## Nb3Ir (Pm-3n)
revTPSS results
mass density: 11.63 g cm⁻³
density of states at the Fermi level: 0.68 per eV per atom
measured: density = 11.52 g/cm³

## CaPdO3 (P21/m)
DFT-r2SCAN results
mass density: 5.72 g cm⁻³
energy above the lowest-energy combination of other phases: -11 meV atom⁻¹
atomization energy per atom: 4.62 eV/atom

## F<sub>6</sub>PbZn (R-3)
r²SCAN+rVV10 results
mass density: 6.07 g cm⁻³
energy above the lowest-energy combination of other phases: -22 meV atom⁻¹
atomization energy per atom: 3.58 eV/atom

## O<sub>2</sub>RbTi (R-3m)
DFT (LDA) results
mass density: 5.48 g cm⁻³
energy above the lowest-energy combination of other phases: 165 meV atom⁻¹
density of states at the Fermi level: 0.67 per eV per atom

## O<sub>13</sub>Os<sub>4</sub>Pb<sub>4</sub> (F-43m)
DFT-r2SCAN results
mass density: 10.72 g cm⁻³
atomization energy per atom: 5.03 eV/atom
density of states at the Fermi level: 0.251 per eV per atom

## InP<sub>2</sub>Rh<sub>2</sub> (I4/mmm)
r²SCAN+rVV10 results
mass density: 6.63 g cm⁻³
energy above the lowest-energy combination of other phases: 248 meV atom⁻¹
atomization energy per atom: 4.72 eV/atom
density of states at the Fermi level: 0.27 per eV per atom

## Au<sub>3</sub>MgNiPt<sub>5</sub> (C2/m)
DFT-r2SCAN results
mass density: 17.55 g cm⁻³
energy above the lowest-energy combination of other phases: 66 meV atom⁻¹
atomization energy per atom: 4.72 eV/atom
density of states at the Fermi level: 0.52 per eV per atom

## AlC<sub>23</sub>NSi<sub>23</sub> (Pm)
DFT-r2SCAN results
mass density: 3.22 g cm⁻³
energy above the lowest-energy combination of other phases: 27 meV atom⁻¹
atomization energy per atom: 6.38 eV/atom

## AlAsO<sub>6</sub>Si (P2<sub>1</sub>2<sub>1</sub>2<sub>1</sub>)
r²SCAN+rVV10 results
mass density: 2.74 g cm⁻³
energy above the lowest-energy combination of other phases: 76 meV atom⁻¹
atomization energy per atom: 5.60 eV/atom

## CaMn<sub>2</sub>O<sub>12</sub>Si<sub>4</sub> (P-1)
r²SCAN+U+rVV10 results
mass density: 3.29 g cm⁻³
energy above the lowest-energy combination of other phases: 70 meV atom⁻¹

## Co<sub>4</sub>IrPt<sub>4</sub> (Cmmm)
DFT-r2SCAN results
mass density: 16.46 g cm⁻³
energy above the lowest-energy combination of other phases: 33 meV atom⁻¹
atomization energy per atom: 5.51 eV/atom
density of states at the Fermi level: 0.58 per eV per atom

## Ti32Ge16O (P-6m2), no spin
DFT-r2SCAN results
mass density: 5.90 g cm⁻³
atomization energy per atom: 5.01 eV/atom
density of states at the Fermi level: 0.644 per eV per atom

## WC-type tantalum(IV) carbide
DFT-r2SCAN results
mass density: 13.87 g cm⁻³
atomization energy per atom: 8.05 eV/atom
density of states at the Fermi level: 0.379 per eV per atom
measured: TaC (B1, Fm-3m): cohesive energy = 1635 kJ/mol; TaC (Fm-3m): density = 14.3 g/cm³ (298 K)

## Heusler GeNi<sub>2</sub>Zn
DFT-PBEsol results
mass density: 9.05 g cm⁻³
energy above the lowest-energy combination of other phases: 43 meV atom⁻¹
density of states at the Fermi level: 0.47 per eV per atom

## N<sub>9</sub>Ni<sub>26</sub>Zn<sub>8</sub> (Amm2)
DFT-r2SCAN results
mass density: 8.18 g cm⁻³
energy above the lowest-energy combination of other phases: 25 meV atom⁻¹
atomization energy per atom: 4.22 eV/atom
density of states at the Fermi level: 0.56 per eV per atom

## O<sub>24</sub>Pb<sub>8</sub>TcZr<sub>7</sub> (R3)
DFT-r2SCAN results
mass density: 8.10 g cm⁻³
energy above the lowest-energy combination of other phases: 33 meV atom⁻¹
atomization energy per atom: 5.96 eV/atom